Simulation summary

Compound	Symmetry	System	Method	Cell parameter a [Å]	Lattice constant b [Å]	Unit-cell edge length c [Å]	Average bond length at the dopant site (13 nearest neighbors) [Å]	Relative variation of the volume per atom [%]
Pt2Al	Pnma	Sn substituting for Pt (site 1 of 2), 1 in 16	r2SCAN	5.411	4.108	8.041	2.867	2.075